Formula  Symmetry  Case  Functional  Result  experimental value
B5CN  #5  -  DFT (r2SCAN)  theoretical band-gap energy 1.97 eV  -
VZrGe  #139  -  DFT (r2SCAN)  bulk modulus 156 GPa  -
ThNTe2  #63  -  optB86b-vdW  volume 26.1 Å³ per atom  -
MgBa2Ge2O7  #113  -  DFT (r2SCAN)  theoretical band-gap energy 4.41 eV  -
Na3ZnO5P  #33  -  DD-r2SCANH with spin-orbit coupling  theoretical band-gap energy 6.97 eV  -
W4Si8N16Se3  #1  -  r2SCAN+rVV10  bulk modulus 77 GPa  -
AgLiO  #139  -  TASK  theoretical Eg,dir^TASK − Eg,fund^TASK 0.54 eV  -
HgB2S4  I-4  -  r2SCAN, on the structure from r2SCAN+rVV10, of the electrons alone, at long wavelengths  r2SCAN refractive index 2.663; r2SCAN birefringence 0.167  -
K2Si5S11  #1  -  r2SCAN+rVV10  ρ 2.33 g/cm³; cohesive energy 4.25 eV atom⁻¹  -
CuYSrTe3  #63  -  r2SCAN+rVV10  volume 29.4 Å³ per atom  -
La2Pt2Pb  P4/mbm  -  DFT (PBE)  volume 25.6 Å³ per atom  -
Os5Ir7  R-3  no spin  DFT (r2SCAN)  bulk modulus 401 GPa  -
FeLi2N  #191  -  DFT (r2SCAN)  ΔEf -0.37 eV atom⁻¹  -
double perovskite ScNaCs2Br6  -  -  hybrid DFT (HSE06)  theoretical band-gap energy 4.56 eV  -
TiGeTeSe2  Pnma  -  hybrid DFT (HSE06)  theoretical band-gap energy 0.35 eV  -
K2CsP  #164  -  r2SCAN+rVV10  volume 37.4 Å³ per atom  -
Bi2Ba3Si3O12  #2  -  HSEsol  net magnetic moment μ 0.00 Bohr magnetons per atom  -
Cs2PdCl6 (cesium hexachloropalladate)  #225  -  DFT (r2SCAN)  ΔEf -1.46 eV atom⁻¹  -
ScLaS4  #4  -  r2SCAN+rVV10  ΔEf -1.91 eV atom⁻¹  -
GdAu4In  F-43m  -  DFT (PBE)  net magnetic moment μ 1.17 Bohr magnetons per atom  -
CsCuBr3 (cesium tribromocuprate(II))  #20  -  r2SCAN+rVV10  maximum local magnetic moment 0.36 μB; saturation magnetization 0.00 T; energy of the lowest non-ferromagnetic order relative to the ferromagnetic state -24 meV per magnetic atom  -
Pb2TcO4  P42/mbc  -  DFT (r2SCAN)  ΔEf -1.44 eV atom⁻¹  -
RhNbBa2Se6  #164  -  DFT (r2SCAN)  ρ 5.94 g/cm³; formation energy with respect to competing phases 39 meV per atom; cohesive energy 4.51 eV atom⁻¹  -
La2Te  #139  -  DFT (PBE)  volume 33.8 Å³ per atom  -
NiCsTe  #62  -  DFT (r2SCAN)  ρ 5.20 g/cm³; cohesive energy 3.16 eV atom⁻¹  -
ZnHfB2O6  #148  -  DFT (PBE)  net magnetic moment μ 0.00 Bohr magnetons per atom  -
Zn(OH)2 (zinc dihydroxide)  #19  -  hybrid DFT (HSE06)  theoretical lowest direct bandgap 4.93 eV  -
Co2H3  C2/m  -  DFT (r2SCAN)  ρ 6.61 g/cm³; formation energy with respect to competing phases 148 meV per atom; cohesive energy 3.15 eV atom⁻¹  -
MnRb2ClF4  #123  -  hybrid DFT (HSE06)  maximum local magnetic moment 3.21 μB; saturation magnetization 0.00 T; energy of the lowest non-ferromagnetic order relative to the ferromagnetic state -64 meV per magnetic atom  -
YN (yttrium(III) nitride)  #194  -  DFT (PBE)  theoretical band-gap energy 0.73 eV  YN (Fm-3m): band gap = 1.5 eV
Si6C8N3F15  #143  -  r2SCAN+rVV10  ΔEf -2.21 eV atom⁻¹  -
Ni10Na3O20  #2  -  r2SCAN+rVV10  ρ 4.26 g/cm³; formation energy with respect to competing phases 27 meV per atom; cohesive energy 4.47 eV atom⁻¹  -